First-principles data

* amorphous SiO2/largely crystalline HfO2 carrying 3.6×10¹⁴ cations/cm² of Sn oxide as a layer: r²SCAN with HSE06's opening (remark: a learned potential made the glass; this method failed its lab check) theoretical bandgap (slab calculation) 3.842 eV
* a-SiO2/mostly crystalline HfO2 interface with a 50/50 Al/Na mixed-oxide layer: r²SCAN with HSE06's opening (remark: a learned potential made the glass) theoretical bandgap (slab calculation) 4.794 eV
* amorphous SiO2/largely crystalline HfO2 with an oxide layer of 75% Zr and 25% Ti: r²SCAN with HSE06's opening (remark: a learned potential made the glass) theoretical bandgap (slab calculation) 4.672 eV
* a-SiO2/mostly crystalline HfO2 interface with a 50/50 In/Li mixed-oxide layer: r²SCAN with HSE06's opening (remark: a learned potential made the glass) theoretical bandgap (slab calculation) 4.267 eV
* a-SiO2/mostly crystalline HfO2 interface with a 75/25 La/Li mixed-oxide layer: r²SCAN with HSE06's opening (remark: a learned potential made the glass) theoretical bandgap (slab calculation) 5.020 eV
* amorphous SiO2/largely crystalline HfO2 carrying 3.6×10¹⁴ cations/cm² of Zr oxide as a layer: r²SCAN with HSE06's opening (remark: a learned potential made the glass; this method failed its lab check) theoretical bandgap (slab calculation) 5.098 eV
* a-SiO2/mostly crystalline HfO2 interface with a 75/25 Dy/Lu mixed-oxide layer: r²SCAN with HSE06's opening (remark: a learned potential made the glass; 4f levels left out) theoretical bandgap (slab calculation) 5.046 eV
* amorphous SiO2/largely crystalline HfO2 with an oxide layer of 75% Y and 25% Ti: r²SCAN with HSE06's opening (remark: a learned potential made the glass) theoretical bandgap (slab calculation) 4.658 eV
* a-SiO2/mostly crystalline HfO2 interface with a 75/25 In/Ho mixed-oxide layer: r²SCAN with HSE06's opening (remark: a learned potential made the glass; 4f levels left out) theoretical bandgap (slab calculation) 4.119 eV
* a-SiO2/mostly crystalline HfO2 interface with a 50/50 Ge/Tl mixed-oxide layer: r²SCAN with HSE06's opening (remark: a learned potential made the glass) theoretical bandgap (slab calculation) 4.162 eV
* amorphous SiO2/largely crystalline HfO2 with an oxide layer of Pm, at 3.6×10¹⁴ cations/cm²: r²SCAN with HSE06's opening (remark: a learned potential made the glass; this method failed its lab check; 4f levels left out) theoretical bandgap (slab calculation) 4.997 eV
* a-SiO2/mostly crystalline HfO2 interface with a 50/50 Nb/Sc mixed-oxide layer: r²SCAN with HSE06's opening (remark: a learned potential made the glass) theoretical bandgap (slab calculation) 4.394 eV
* a-SiO2/mostly crystalline HfO2 interface with a 50/50 Ca/Y mixed-oxide layer: r²SCAN with HSE06's opening (remark: a learned potential made the glass) theoretical bandgap (slab calculation) 4.910 eV
* a-SiO2/mostly crystalline HfO2 interface with a 75/25 Te/Ga mixed-oxide layer: r²SCAN with HSE06's opening (remark: a learned potential made the glass) theoretical bandgap (slab calculation) 4.131 eV
* a-SiO2/mostly crystalline HfO2 interface with a 75/25 Al/Sn mixed-oxide layer: r²SCAN with HSE06's opening (remark: a learned potential made the glass) theoretical bandgap (slab calculation) 3.981 eV
* a-SiO2/mostly crystalline HfO2 interface with a 75/25 Zr/Sn mixed-oxide layer: r²SCAN with HSE06's opening (remark: a learned potential made the glass) theoretical bandgap (slab calculation) 4.321 eV
* a-SiO2/mostly crystalline HfO2 interface with a 50/50 Ga/V mixed-oxide layer: r²SCAN with HSE06's opening (remark: a learned potential made the glass) theoretical bandgap (slab calculation) 3.212 eV
* a-SiO2/mostly crystalline HfO2 interface with a 75/25 U/Al mixed-oxide layer: r²SCAN with HSE06's opening (remark: a learned potential made the glass) theoretical bandgap (slab calculation) 2.691 eV
* amorphous SiO2/largely crystalline HfO2 with an oxide layer of 75% Sc and 25% Y: r²SCAN with HSE06's opening (remark: a learned potential made the glass) theoretical bandgap (slab calculation) 5.037 eV
* amorphous SiO2/largely crystalline HfO2 with an oxide layer of 75% Sc and 25% Ge: r²SCAN with HSE06's opening (remark: a learned potential made the glass) theoretical bandgap (slab calculation) 4.961 eV
* a-SiO2/mostly crystalline HfO2 interface with a 75/25 Ba/Ag mixed-oxide layer: r²SCAN with HSE06's opening (remark: a learned potential made the glass) theoretical bandgap (slab calculation) 3.976 eV
* amorphous SiO2/largely crystalline HfO2 carrying 3.6×10¹⁴ cations/cm² of Y oxide as a layer: r²SCAN with HSE06's opening (remark: a learned potential made the glass; this method failed its lab check) theoretical bandgap (slab calculation) 5.003 eV
* a-SiO2/mostly crystalline HfO2 interface with a 75/25 Nb/Lu mixed-oxide layer: r²SCAN with HSE06's opening (remark: a learned potential made the glass) theoretical bandgap (slab calculation) 4.147 eV
* amorphous SiO2/largely crystalline HfO2 with an oxide layer of 50% Ca and 50% Mg: r²SCAN with HSE06's opening (remark: a learned potential made the glass) theoretical bandgap (slab calculation) 4.888 eV